First-principles data

| Compound | Space group | System | Functional | Remark | κ_l,avg (300 K, phonon BTE, r2SCAN+U) [W/m-K] | Smallest principal value of the r2SCAN+U lattice thermal conductivity tensor at 300 K [W/m-K] | r2SCAN+U Boltzmann-transport phonon thermal conductivity anisotropy factor (highest/lowest direction) at T = 300 K |
|---|---|---|---|---|---|---|---|
| Ga2O4V | P4_122 | temperature: 300 | Boltzmann equation in r2SCAN+U | without scattering by spins | 26.69 | 26.5 | 1.03 |